DFT results

[r2SCAN+rVV10 shifted to the HSE06 gap] triclinic C6H20Br2N2O2 (No. 2): refractive index for 589 nm light polarised at an angle of 39° to the b-axis = 1.64, principal index of refraction at λ = 589 nm with vibration direction 19° from c = 1.67, RI at 589 nm (vibration direction 39° from a) = 1.68
[r2SCAN+rVV10 shifted to the HSE06 gap] monoclinic YIn3Se6 (No. 11): principal index of refraction at λ = 589 nm with vibration direction 20° from c = 3.45, RI at 589 nm (along b) = 3.52, RI at 589 nm (vibration direction 42° from a) = 3.59
[r2SCAN+rVV10 shifted to the HSE06 gap] rhombohedral Ag3Bi3TiSe8 (No. 166): ordinary index no at 589 nm (E ⊥ c) = 4.30, c-axis refractive index at 589 nm = 4.57
[r2SCAN+rVV10 shifted to the HSE06 gap] monoclinic CuPO4 (No. 9): refractive index (589 nm, nearly ⊥ ab plane) = 2.23, RI at 589 nm (along b) = 2.47, RI at 589 nm (vibration direction 10° from a) = 3.17
[r2SCAN shifted to the HSE06 gap with spin–orbit coupling] trigonal NaBiMgBr6 (No. 163): ordinary index no at 589 nm (E ⊥ c) = 2.22, c-axis refractive index at 589 nm = 2.14
[r2SCAN shifted to the HSE06 gap] monoclinic Cu3P11 (No. 8): RI at 589 nm (vibration direction 20° from a) = 4.13, principal index of refraction at λ = 589 nm with vibration direction 50° from c = 4.15, RI at 589 nm (along b) = 4.20
[r2SCAN shifted to the HSE06 gap] orthorhombic CaCu2S2 (No. 62): refractive index along the a axis at 589 nm = 3.04, RI at 589 nm (along b) = 3.11, c-axis refractive index at 589 nm = 3.09
[r2SCAN shifted to the HSE06 gap] Sc3AlO6 (R-3): ordinary index no at 589 nm (E ⊥ c) = 1.96, c-axis refractive index at 589 nm = 1.95
[r2SCAN shifted to the HSE06 gap] triclinic Rb6AgF8 (No. 2): principal index of refraction at λ = 589 nm with vibration direction 28° from c = 1.46, RI at 589 nm (vibration direction 38° from a) = 1.52, refractive index for 589 nm light polarised at an angle of 4° to the b-axis = 1.52
[r2SCAN shifted to the HSE06 gap] tetragonal RbKCaH4 (No. 107): ordinary index no at 589 nm (E ⊥ c) = 1.68, c-axis refractive index at 589 nm = 1.67
[r2SCAN+U shifted to the HSE06 gap] triclinic Ti8O15 (No. 1): principal index of refraction at λ = 589 nm with vibration direction 34° from c = 1.99, refractive index for 589 nm light polarised at an angle of 48° to the b-axis = 2.19, RI at 589 nm (vibration direction 32° from a) = 2.24
[r2SCAN shifted to the HSE06 gap] tetragonal ZnGa2Se4 (zinc gallium selenide) (No. 111): ordinary index no at 589 nm (E ⊥ c) = 2.82, c-axis refractive index at 589 nm = 2.83
[r2SCAN shifted to the HSE06 gap] trigonal NaRhSe2 (No. 164): ordinary index no at 589 nm (E ⊥ c) = 5.32, c-axis refractive index at 589 nm = 4.09
[r2SCAN+rVV10 shifted to the HSE06 gap] orthorhombic (ClO2)GeF5 (No. 20): refractive index along the a axis at 589 nm = 1.70, RI at 589 nm (along b) = 1.51, c-axis refractive index at 589 nm = 1.73
[r2SCAN shifted to the HSE06 gap] orthorhombic BaSr2SnO5 (No. 71): refractive index along the a axis at 589 nm = 1.92, RI at 589 nm (along b) = 1.90, c-axis refractive index at 589 nm = 1.92
[r2SCAN+rVV10 shifted to the HSE06 gap] tetragonal Ba8As5I (No. 82): ordinary index no at 589 nm (E ⊥ c) = 3.79, c-axis refractive index at 589 nm = 3.81